crystal  symmetry  system  method  remark  result
Au dissolved interstitially in amorphous silicon nitride SiN:H with 20% H  -  total cell charge +2, mean over cells of the lowest-energy site  r2SCAN meta-GGA  the glass is a bond-switching model; an electronic state is unsure; charge or spin leaves the guest in some cells; the guest binds to a flaw of the glass in some cells  Bader charge of Au -0.45 e; net spin moment 1 μB
hexagonal molybdenum monocarbide  P6̄m2, #187  Auᵢ migration  r2SCAN meta-GGA  -  Bader charge of Au (at the transition state) -0.48 e; magnetic moment of Au (at the transition state) 0 μB; relaxation volume (at the transition state) 24.8 Å³; shortest Au-C distance (at the transition state) 2.07 Å; shortest Au-Mo distance (at the transition state) 2.37 Å
Au on Zr's site in amorphous Ru50Zr50  -  mean over sites  r2SCAN meta-GGA  a learned potential made the glass  Bader charge of Au -0.91 e; Bader volume of Au 21.9 Å³; magnetic moment of Au 0 μB; distance from Au to its nearest atom 2.80 Å
orthorhombic iridium monosilicide  Pnma, #62  vacancy-mediated migration of Au, Ir sublattice, paired with V_Ir, lattice parameters b < a < c  r2SCAN meta-GGA  -  Bader charge of Au (in the lowest state) -0.70 e; magnetic moment of Au (in the lowest state) 0 μB; relaxation volume (in the lowest state) 0.2 Å³; shortest Au-Si distance (in the lowest state) 2.50 Å; shortest Au-Ir distance (in the lowest state) 2.79 Å